1. HoRhCuSi₂ (I4̄m2): r2SCAN meta-GGA mass density 8.14 g/cm^3, signed distance to the hull of all other phases (positive above) 61 meV/atom, total DOS at the Fermi energy 0.59 per eV per atom
2. Ag₅SbSe₄ (Cmc2₁): r²SCAN+rVV10 atomic volume 22.8 A^3/atom
3. LaRu4Sb12 (Im-3): r2SCAN meta-GGA atomic volume 23.9 A^3/atom
4. LiCo₃B₂ (P6/mmm): r2SCAN meta-GGA mass density 5.70 g/cm^3, signed distance to the hull of all other phases (positive above) 113 meV/atom, cohesive energy per atom 4.77 eV per atom, total DOS at the Fermi energy 0.48 per eV per atom